Simulation summary

Within HSE06, YAgCuIn [F-43m] (on the lattice of ScAgCuIn) is found to have a density of states within about 0.2 eV of the Fermi level of 0.240 states/eV per atom and a mean Fermi velocity of 8.956 10⁵ m/s.
Within r2SCAN, CaRuNiO6 [P312] (on the lattice of BaRuNiO6) is found to have a density of states within about 0.2 eV of the Fermi level of 0.379 states/eV per atom, a spin polarisation near the Fermi level of 100 % and a largest spin moment on one atom of 1.183 μB.
Zr3IrCuNiAl3 [P-6] was studied in SOGGA, where its density of states within about 0.2 eV of the Fermi level equals 0.344 states/eV per atom.
CaY2InO [P4/mmm] was studied in PBEsol, where its density of states within about 0.2 eV of the Fermi level equals 0.422 states/eV per atom, its shear modulus (Hill average) equals 56.00 GPa, its Young's modulus (Hill average) equals 135.7 GPa, its elastic constant C11 equals 159.9 GPa, its elastic constant C12 equals 47.58 GPa and its elastic constant C13 equals 40.09 GPa.
Within vdW-DF-cx, CaNi2Si [Pmmn] is found to have a density of states within about 0.2 eV of the Fermi level of 0.446 states/eV per atom.
Within rMS-RPBEl, Ta2W2CN3 [Pm] is found to have a density of states within about 0.2 eV of the Fermi level of 0.247 states/eV per atom.
TaNi [Cmcm] was studied in r²SCAN+rVV10, where its density of states within about 0.2 eV of the Fermi level equals 0.825 states/eV per atom and its mean Fermi velocity equals 2.578 10⁵ m/s.
Within TM, PdPtH6 [R-3] (-0.8% biaxial strain in the (10-10) plane) is found to have a density of states within about 0.2 eV of the Fermi level of 0.148 states/eV per atom, an energy relative to the unstrained cell of 0.171 meV/atom and a mean in-plane stress, positive in tension of -0.491 GPa.
Within r2SCAN, NiB4 [R-3m] (-2% biaxial strain in the (0001) plane) is found to have a density of states within about 0.2 eV of the Fermi level of 0.147 states/eV per atom, an energy relative to the unstrained cell of 7.837 meV/atom and a mean in-plane stress, positive in tension of -8.721 GPa.
Within r²SCAN+rVV10, Cd4SeTe3 [R-3m] is found to have a density of states within about 0.2 eV of the Fermi level of 0.359 states/eV per atom.
HfTi2 [P-62m] (on the lattice of HfZr2) was studied in WC, where its density of states within about 0.2 eV of the Fermi level equals 1.320 states/eV per atom.
Within vdW-DF-cx, ZrAgIn2 [P4/mmm] is found to have a density of states within about 0.2 eV of the Fermi level of 0.394 states/eV per atom and a mean Fermi velocity of 5.696 10⁵ m/s.
Ta5V [P4/mmm] was studied in r2SCAN, where its density of states within about 0.2 eV of the Fermi level equals 1.419 states/eV per atom.
In2SnBi2 [C2/m] was studied in optB86b-vdW (remark: doubtful), where its density of states within about 0.2 eV of the Fermi level equals 0.447 states/eV per atom.
Pd3InCu2 [P-3m1] was studied in optB88-vdW, where its density of states within about 0.2 eV of the Fermi level equals 0.536 states/eV per atom.
MnAlTe [F-43m] (on the lattice of MnRhTe) was studied in LDA, where its density of states within about 0.2 eV of the Fermi level equals 1.034 states/eV per atom, its mean Fermi velocity equals 3.345 10⁵ m/s, its spin polarisation near the Fermi level equals -54.84 % and its largest spin moment on one atom equals 2.775 μB.
Within BEEF-vdW, Ta2Pd3Ag [P4mm] is found to have a density of states within about 0.2 eV of the Fermi level of 0.649 states/eV per atom.
Pt2Cu [I4/mmm] was studied in PBEsol, where its density of states within about 0.2 eV of the Fermi level equals 1.210 states/eV per atom, its mean Fermi velocity equals 3.541 10⁵ m/s, its Drude plasma energy (mean over directions) equals 6.590 eV, its Drude plasma energy (in the basal plane) equals 7.126 eV, its Drude plasma energy (along c) equals 5.358 eV and its resistivity times mean free path, ρλ (mean over directions) equals 5.700 10⁻¹⁶ Ω m².
Within PBEsol, V4NiPd [Cmmm] (-3% biaxial strain in the (001) plane) is found to have a density of states within about 0.2 eV of the Fermi level of 1.019 states/eV per atom, an energy relative to the unstrained cell of 10.20 meV/atom and a mean in-plane stress, positive in tension of -3.698 GPa.
TaW3Nb2 [Cmm2] was studied in LDA, where its density of states within about 0.2 eV of the Fermi level equals 0.717 states/eV per atom.
TiIr5 [Cmmm] was studied in HSE06, where its density of states within about 0.2 eV of the Fermi level equals 0.617 states/eV per atom.
Sn2S2SeTe [P3m1] was studied in HSE06, where its density of states within about 0.2 eV of the Fermi level equals 0.140 states/eV per atom.
Within PBEsol, La3RuZn2 [P4/mmm] (-0.8% biaxial strain in the (001) plane) is found to have a density of states within about 0.2 eV of the Fermi level of 1.055 states/eV per atom, an energy relative to the unstrained cell of 0.377 meV/atom and a mean in-plane stress, positive in tension of -0.423 GPa.
Within WC, TaRu5 [P4/mmm] (on the lattice of TaCu5) is found to have a density of states within about 0.2 eV of the Fermi level of 1.017 states/eV per atom.